Computed values

gaseous Ru(CO)3(tBu-dad), tBu-dad: 1,4-di-tert-butyl-1,4-diazabutadiene by ωB97M-V//PBE0-D3(BJ) → ground-state spin multiplicity 1
gas-phase reaction InCl2(OMe) → InHCl2 + HCHO by transition-state theory on ωB97M-V//PBE0-D3(BJ) (remark: not checked against measurements) → log10 of the high-pressure rate constant in s⁻¹ (200 °C) -2.7, log10 of the high-pressure rate constant in s⁻¹ (300 °C) 0.0, log10 of the high-pressure rate constant in s⁻¹ (400 °C) 2.0
C solute at the Σ19 (116)/[11̄0] symmetrical tilt grain boundary of bcc Mo, solute concentration at the boundary of 1 atom/0.61 nm² by r²SCAN (remark: this method missed its lab check) → segregation energy from an interstitial site in bulk Mo (negative if bound) (most stable site) -2.50 eV
adsorbate layer of CH₃C on Al₃Ti(110) with Al termination, lateral cell area: 1.4 nm² by rev-vdW-DF2 (remark: not checked against measurements) → mean formation energy per adsorbate (0.7 per nm², against CH4(g) and H2(g)) 1.90 eV, mean formation energy per adsorbate (2.9 per nm², against CH4(g) and H2(g)) 1.94 eV, mean formation energy per adsorbate (4.3 per nm², against CH4(g) and H2(g)) 2.00 eV, mean formation energy per adsorbate (5.0 per nm², against CH4(g) and H2(g)) 2.06 eV
zincblende GeSi (F4̄3m), Ag at an interstitial site by HSE → distance from the Ag atom to its nearest neighbour, Si (charge +1) 2.50 Å
dissociative ionization of gas-phase SeI₃ by electron impact to give SeI₂⁺ + I + 2e⁻ by r2SCAN-D4//ωB97X-D3(BJ) (remark: not checked against measurements) → thermochemical threshold energy at 0 K 8.98 eV
HfZrO4 (Pc), Mg on Hf's site next to interstitial H, polar orthorhombic phase, Hf and Zr in alternate (001) planes, charge -1 by r²SCAN → Bader charge of O (mean over 2 atoms 3.7 Å from the defect's centre) -1.35 e
amorphous SiO2 of ordinary density, built by bond switching by r2SCAN+rVV10 (remark: the glass is a bond-switching model) → density 2.27 g/cm³
gas-phase dissociative electron attachment e⁻ + Si(OH)(OEt) → Si(OEt)⁻ + OH by CCSD(T)//ωB97X-D3(BJ) (remark: not checked against measurements) → thermochemical threshold energy at 0 K 4.89 eV
gas-phase reaction Mo(MeCp)(CO)2(NO) + Si(OH)(NH2)3 → Mo(OSi(NH2)3)(CO)2(NO) + MeCpH, second reactant: a molecular model of a silanol on nitride; surface modeled: silicon nitride; MeCpH: 1-methylcyclopentadiene by ωB97M-V//ωB97X-D3(BJ) (remark: not checked against measurements; the saddle lies below the separated products; another of the model's groups binds in the highest saddle, which may lie too low; part of the path wasn't followed, so the barrier may be higher) → activation enthalpy at 298 K (from separated reactants, singlet path) 67.2 kJ/mol
bare MgO(100), recoil ejection of Mg from the surface, kick along the outward normal to the Mg atom, which has 5 Mg-O bonds to the surface and lies 0.04 Å below the highest atom, 1.41 nm² cell at 0 K, one trajectory after a recoil of 12.64 eV by r2SCAN molecular dynamics → force pulling the Mg back (at 5.45 fs) 3.04 eV/Å, force pulling the Mg back (at 11.26 fs) 4.83 eV/Å, force pulling the Mg back (at 16.7 fs) 5.47 eV/Å, force pulling the Mg back (at 24.54 fs) 5.06 eV/Å, force pulling the Mg back (at 34.73 fs) 2.51 eV/Å, force pulling the Mg back (at 45.5 fs) 1.98 eV/Å
zinc oxide, Sb dopant on a Zn site, charge +2, spin 1/2, about C3v symmetry, nucleus: Zn with 4 O at 1.93 to 2.09 Å, 3.35 Å from the atom with the most spin, mean of 3 alike by DD-PBE0 on HSE06 geometries (remark: this charge is never the stable one) → quadrupole coupling eQVzz/h of ⁶⁷Zn 23.0 MHz, net spin on the atom (in its Voronoi cell) 0.003 electrons